Computed values

According to r2SCAN meta-GGA, NiPd3Cu8Si4 (Immm) (remark: doubtful: the cell and its end members may not have kept one structure) has an energy of mixing from NiCu2Si and PdCu2Si in the I4/mmm structure of 3.286 meV/atom.